Calculated properties

With BEEF-vdW on rev-vdW-DF2 geometries, we obtain for an ordered monolayer of the alkyne C12H5F17 (R-C≡CH → RCC* + ½ H2, R = 1H,1H,2H,2H-perfluorodecyl) on clean aluminum (111) surface (molecular coverage 3.63 nm⁻², 1 per periodic cell) (remark: not checked against measurements; a thicker slab binds a little more weakly) a reaction energy per molecule (from the uncoated surface and the gas, negative if favourable) of -1.22 eV.